compound & space group & system & theory & remark & result \\
\hline
a-InGaZnO$_4$ (low density, 5.53 g/cc) & - & H atom (of a hydroxyl; nearest O at 0.986 and 1.96 Å; its O has Ga at 1.94 Å (which has 4 O), Zn at 2.08 Å (4 O), Zn at 2.11 Å (4 O)) at interstitial H (charge +1; as a hydroxyl; nearest metals Zn at 2.5 Å, Ga at 2.5 Å, Zn at 2.5 Å, Ga at 2.7 Å and Zn at 3.0 Å) & LAK on r2SCAN geometries & such values missed their lab check, which had only other elements; a learned potential made the glass & quadrupole coupling C_Q of ²H 0.234 MHz; field-gradient asymmetry η 0.01 \\
non-crystalline HfO$_2$ with 6.7 F atoms per square nanometre & - & ligand transfer F* + NbCl5 → Cl* + NbFCl4, which hands Cl to a top Hf atom (originally bonded to 5 F and 1 O), 1.19 nm² cell & rev-vdW-DF2//r2SCAN+rVV10 & not checked against measurements; one patch of a glass that a learned potential made; the ligand ends on another atom; the surface is metastable, as it has a lower form & reaction energy (from the separated reactants to the separated products) -0.03 eV; desorption energy of the gaseous product 0.48 eV \\
Si(OEt)4 adsorbed on dried amorphous SiO2, with strained, exposed Si and 1.4 free OH per nm² & - & coverage 0.69 per nm², intact & ωB97M-V//r2SCAN+rVV10 & the same calculation in r2SCAN+rVV10 missed its lab check; one small patch, and a learned potential made the glass; the surface is metastable, as it has a lower form; at best metastable, as a reacted form is lower in r2SCAN+rVV10 & adsorption energy (negative if bound) -2.01 eV \\
adsorbed CH$_3$F on Ru(0001) & - & - & RPBE//rev-vdW-DF2 & the same calculation in rev-vdW-DF2 missed its lab check & adsorption energy (negative if bound) 0.15 eV; formation energy (against CH4(g), HF(g) and H2(g)) 1.36 eV \\
clean alpha-Al$_2$O$_3$ (0001) & - & etch step *OH + *OH → *O + H2O(g) (H2O forming from OH and a neighbouring OH; once the site has reacted with 2 HBr), 1.37 nm² cell & r2SCAN+rVV10 & so low a frequency is only rough & lower bound on the transition state's imaginary frequency 154 cm-1 \\
cubic copper & Fm-3m & W_Cu-B_i pair, 108-site supercell, 2.28 Å apart, sharing 3 host neighbours, B beside 6 Cu & r2SCAN meta-GGA & - & change in the relaxation volume on pairing -0.4 Å³; largest displacement of a host atom 0.42 Å; Bader charge of W 0.70 e; shortest W-Cu distance 2.60 Å; displacement of W off the lattice site 0.27 Å; Bader charge of B -0.36 e \\
the gas-phase ion-pair formation e⁻ + RuO2H2 → RuO2H⁺ (rearranged) + H⁻ + e⁻ & - & - & r2SCAN-D4//ωB97X-D3(BJ) & not checked against measurements & thermochemical threshold energy at 0 K 11.45 eV \\
MoO$_2$Br$_2$* + Si* -> MoO$_2$Br* + SiBr* on Mo (110) & - & - & harmonic transition-state theory on r2SCAN+rVV10//rev-vdW-DF2 & the same calculation in rev-vdW-DF2 missed its lab check on barriers; a lower path, on which other bonds change too, may exist & log10 of the forward rate constant in s⁻¹ (200 °C, per site at unit coverages) -1.0; log10 of the forward rate constant in s⁻¹ (300 °C, per site at unit coverages) 1.4; log10 of the forward rate constant in s⁻¹ (400 °C, per site at unit coverages) 3.0; log10 of the backward rate constant in s⁻¹ (300 °C, per site at unit coverages) 8.4 \\
diamond cubic silicon & Fd-3m & pair made of interstitial iron and a gallium substitutional ($\mathrm{Fe_{i}}$–$\mathrm{Ga_{Si}}$), charge +1, spin 2, about Cs symmetry, nucleus: Si with 3 Si at 2.35 to 2.40 Å, 1 Ga at 2.49 Å and 1 Fe at 2.62 Å, 2.62 Å from the atom with the most spin, mean of 2 alike & r2SCAN on HSE06 geometries & - & net spin on the atom (in its Voronoi cell) 0.089 electrons \\
monoclinic Al$_8$Mo$_3$ & C2/m & aluminum-site vacancy ($\mathrm{V_{Al}}$), the 4i Al site whose nearest neighbor is Al at 2.65 Å, cell with β = 101° & r2SCAN + defect scattering theory & not checked against measurements; only the initial slope, as a whole at.% may add far less; may not be converged with the cell's size & residual resistivity in the dilute limit (averaged over directions) 3600 μΩ cm per at.%; residual resistivity in the dilute limit (along a) 2980 μΩ cm per at.%; residual resistivity in the dilute limit (along b) 5360 μΩ cm per at.%; residual resistivity in the dilute limit (along c) 2750 μΩ cm per at.% \\
Ir(cod)Cp/purge/H$_2$O/purge cycle for thermal ALD of Ir on Ir(211) & - & doses: 10 Pa for 2 s then 100 Pa for 10 s, with 5 s purges, cod: 1,5-cyclooctadiene & a mean-field microkinetic model on RPBE//rev-vdW-DF2 (worse than guessing on published processes) & this model missed its lab check; every site acts as a step edge in the model; the model has no sink for the precursor's carbon, so any that stays limits growth; no growth of Ir, with solid C favoured; that may be false, as this functional puts deposition too far uphill & net Ir growth per cycle (100 °C) 0.00 atoms/nm² \\